First-principles data

Formula	Symmetry	Case	measured	Method	Remark	Result
strontium iridium boride SrIr4B4	P42/n	-	-	DFT (PBEsol)	-	shear modulus 88 GPa; Young's modulus 234 GPa
yttrium bismuth oxide YBi3O6	R-3	-	-	r2SCAN meta-GGA	-	theoretical band gap 2.84 eV
zirconium tantalum carbide Zr2TaC2	C2/c	(010) face	-	r2SCAN meta-GGA	-	surface energy 2.56 J/m2
FeGe2	I4/mcm	(112) surface	-	r2SCAN meta-GGA	-	work function 4.33 eV
MgGa2GeN4	Pmn21	-	-	r2SCAN+rVV10	-	net magnetic moment 0.00 μB/atom
spinel CuTi2S4	-	-	-	r2SCAN meta-GGA	-	bulk modulus 99 GPa
LaNiGa intermetallic	P21/c	-	-	r2SCAN meta-GGA	-	net magnetic moment 0.00 μB/atom
V4SiTe4S4	F-43m	-	-	r2SCAN meta-GGA	-	lead of the best altermagnetic order over the best other -0.9 meV per magnetic atom
AlGeP	P3m1	-	-	r2SCAN meta-GGA	-	bulk modulus 83 GPa
rubidium nickel hydride RbNiH3	P63/mmc	-	-	r2SCAN meta-GGA	-	theoretical least direct gap 1.21 eV
MnOs intermetallic	Pmma	(001) face	-	r2SCAN meta-GGA	-	work function 4.40 eV
beryllium aluminum hydride BeAlH5	P21	-	-	r2SCAN meta-GGA	-	density 1.10 g/cm³; energy above competing phases 13 meV/atom; cohesive energy 2.79 eV/atom
tantalum manganese boride TaMn2B4	Immm	-	-	r2SCAN meta-GGA	-	largest atomic moment 2.35 μB; magnetisation 0.88 T; size of the spin polarisation at Fermi level 20 %; lead of parallel spins over the best other order 61 meV per magnetic atom
Sm2PdO4	P21/c	-	-	r2SCAN meta-GGA	-	bulk modulus 152 GPa
K8Sb2Se	Immm	-	-	r2SCAN meta-GGA	-	volume 38.6 Å³/atom
MgZn7O8	Cm	-	-	r2SCAN meta-GGA	-	formation energy -1.79 eV/atom
cerium tantalum nitride Ce3Ta2N6	I4/mmm	-	-	r2SCAN meta-GGA	the magnetic order is undecided	net magnetic moment 0.28 μB/atom
iron rhodium germanide Fe2Rh5Ge	Pbam	(201) face	-	r2SCAN meta-GGA	-	work function 4.75 eV
manganese vanadium telluride MnVTe3	P21/m	(10-2) face	-	r2SCAN meta-GGA	-	surface energy 0.31 J/m2
lithium thallium chloride Li3TlCl6	R3	-	-	r2SCAN meta-GGA	-	shear modulus 12 GPa; Young's modulus 32 GPa
corundum-type In2O3	R-3c	-	formation enthalpy -925.92 kJ/mol (α, 298 K)	the RPA on formation and cohesion (on r2SCAN's orbitals)	from fcc In	formation energy by the RPA -1.85 eV per atom
calcium iridium oxide Ca4IrO6	R-3c	-	-	r2SCAN meta-GGA	-	formation energy -2.60 eV/atom
BaPd5Si2	Immm	(001) surface	-	r2SCAN meta-GGA	-	surface energy 0.98 J/m2
Ca3Zr2O7	Cmcm	-	-	HSE06 hybrid DFT	-	theoretical band gap 5.04 eV
V2O3(SeO4)2	C2/c	-	-	r2SCAN+rVV10	-	shear modulus 32 GPa; Young's modulus 78 GPa
Cs3AuSn4 intermetallic	Pmmn	(110) face	-	r2SCAN meta-GGA	may be polar	surface energy 0.23 J/m2
AgInTeSe	I212121	-	-	r2SCAN+rVV10	-	density 5.85 g/cm³; energy above competing phases 11 meV/atom; cohesive energy 3.14 eV/atom
Cs2SiI6	Fm-3m	-	-	r2SCAN+rVV10	-	volume 40.7 Å³/atom
lithium aluminum telluride	I-42d	-	-	r2SCAN meta-GGA	-	shear modulus 15 GPa; Young's modulus 38 GPa
gadolinium bismuth oxide Gd3BiO3	C2/m	-	-	r2SCAN meta-GGA	-	shear modulus 44 GPa; Young's modulus 114 GPa
PbMgGa2N4	I-42m	(112) surface	-	r2SCAN meta-GGA	may be polar	surface energy 1.47 J/m2
rhombohedral bismuth telluride(0001)	R-3m	-	-	r2SCAN+rVV10	-	surface energy 0.15 J/m2